Calculated properties

| crystal | case | theory | remark | result |
|---|---|---|---|---|
| inward diffusion of B at the Si-terminated NiSi2(111) surface | 2.0 B atoms/nm², from its most stable site on the surface to that up to 2.58 Å deep | r2SCAN+rVV10 on rescaled rev-vdW-DF2 geometries | not checked against measurements; a lower route may have been missed; the saddle leads to a state with a displaced host atom | overall energy barrier without zero-point correction 1.16 eV |
| the reaction Cu(hfac)(vtms)(g) + [AlI3]2(g) + 2 H2(g) → CuAl(s) + Al(hfac)I2(g) + vtms(g) + 4 HI(g) | hfac: hexafluoroacetylacetonate, vtms: vinyltrimethylsilane, SiC5H12 | optB88-vdW//rev-vdW-DF2 | this method missed its lab check, putting depositions too far uphill | electronic energy of reaction 2.60 eV; free energy of reaction, ΔGr, at 200 °C and a partial pressure of 1 bar for each gas 0.96 eV; free energy of reaction, ΔGr, at 300 °C and a partial pressure of 1 bar for each gas 0.65 eV; free energy of reaction, ΔGr, at 400 °C and a partial pressure of 1 bar for each gas 0.35 eV |